First-principles data

compound & symmetry & system & lab value & functional & calculated smallest direct gap [eV] \\
\hline
Ga$_3$P$_2$As & P3m1 & +0.8% biaxial strain in the (0001) plane & - & GW (G0W0@PBE) & 1.715 \\
Ruddlesden–Popper Sr$_3$Ti$_2$O$_7$ & I4/mmm & -1.6% uniaxial strain along [110] & - & optB88-vdW & 2.189 \\
GaTe (gallium monotelluride) & - & two-dimensional crystal, -2% biaxial strain in its plane & - & HSE06@PBE & 2.869 \\
wurtzite AlAs & P63mc & - & AlAs (zincblende, F-43m): smallest direct gap = 3.03 eV (300 K, excitonic gap, photoluminescence) & GW (G0W0@PBE) & 2.562 \\
ZB gallium monoarsenide & - & +2.25% shear strain between [110] and [001] & unstrained GaAs (sphalerite, F-43m): band gap = 1.43 eV (at Γ) & GW (G0W0@PBE) & 1.095 \\
Y$_2$Sc$_2$GaN$_5$ & R3m & on the lattice of Y2Sc2InN5 & - & PW91 & 1.274 \\
CsBaI$_3$ & Pm-3m & - & - & AM05 & 4.085 \\
ordered NaCl$_{0.5}$I$_{0.5}$ & R-3m & - & - & DFT (LDA) & 2.959 \\